gaseous ReF⁻, sextet, anion of: rhenium monofluoride / ωB97X-D3(BJ) / Re-F distance: 2.042 Å